Computed values

The (111) surface of NaPb3 (#221) (d_slab = 16.8 Å) was studied in r2SCAN (remark: doubtful), where its density of electronic states g(E) within roughly 0.2 eV on either side of the Fermi level equals 0.407 states/eV per atom.
Within r²SCAN+SOC, Si10GeCSn8 (P1) is found to have an enthalpy of mixing ΔH_mix from the Cm end members Si5GeSn4 and Si5CSn4 of 11.39 meV/atom.
The (110) surface of chalcopyrite CuGaTe2 (I-42d) (4.3 Å film) was studied in r2SCAN, where its valence band maximum below the vacuum level equals 5.16 eV.
Within PBE, HgS2Zn (#160) is found to have a formation energy per atom of -0.54 eV atom⁻¹.
Within PET-OMat-S (machine-learned potential), a neutral phosphorus vacancy (site 3 of 6) in Al5As2Ga2InP6 (#1) (32 atoms per supercell, pure elements as reference) is found to have an E_f of 3.57 eV.
AgAuIn2N2I2 (C2) was studied in PET-MAD-S 1.6 (machine-learned potential), where its enthalpy of mixing ΔH_mix from the I212121 end members AgInNI and AuInNI equals -6.958 meV/atom.
MgO5TiZr (#38) was studied in SevenNet-0 (machine-learned potential), where its incompressibility equals 145 GPa.
Within optB86b-vdW, a neutral sulfur interstitial in orthorhombic InS (#58) (In-rich environment, 32 atoms per supercell) (remark: doubtful: it includes the strain energy of another functional's geometry) is found to have an E_f of 2.36 eV.
Cs2Pt3S2Se2 (#42) was studied in MACE-MPA-0+D3(BJ) (machine-learned potential), where its average volume per atom equals 26.6 A^3/atom.
The (010) surface of HfO4Zr (#11) (d_slab = 7.1 Å) was studied in HSE06@PBE, where its electron affinity χ equals 1.62 eV.
Within PBEsol, hafnium incorporated on the scandium sublattice in AlO3Sc (#161) (1-in-8 replacement) is found to have a calculated largest energy gap near the Fermi level of 4.763 eV and a calculated electronic gap between occupied and empty levels of 0.000 eV.
The (110) surface of AlNbRu2 (#123) (d_slab = 8.8 Å) was studied in PBEsol (remark: doubtful: it includes the strain energy of another functional's geometry), where its γ_surf equals 2.53 J m⁻².